DFT results

Within r2SCAN meta-GGA, tetragonal Cr2In in I4/mmm is found to have a calculated density of 8.434 g cm⁻³, a nearest-neighbor distance averaged over all atoms of 2.528 Å, a cell parameter a of 3.021 Å, a lattice parameter c of 9.441 Å and a ⟨dNN⟩ (Cr site, 4-fold coordination) of 2.386 Å. cubic HfWCu4 in F-43m was studied in DFT-LDA, where its calculated band-gap energy equals 0.00 eV.